First-principles data

| Compound | Symmetry | experimental value | Method | Result |
|---|---|---|---|---|
| tetragonal La₂NiO₄ | I4/mmm, no. 139 | La2NiO4 (phase not stated): ordered moment 1.68 μB (for Ni, neutron diffraction) | r2SCAN+rVV10 | largest atomic moment 1.50 μB; magnetisation 0.00 T; lead of parallel spins over the best other order -212 meV per magnetic atom |
| rhombohedral LuYCl₆ | R3, no. 146 | - | HSE | theoretical least direct gap 6.38 eV |
| rhombohedral Rb₂Zn₂W₃O₁₂ | R3, no. 146 | - | r²SCAN | density 5.45 g/cm³; energy above competing phases 55 meV/atom; cohesive energy 5.46 eV/atom |
| orthorhombic W₂OsB | P2₁2₁2₁, no. 19 | - | GGA-PBE | theoretical band gap 0.0 eV |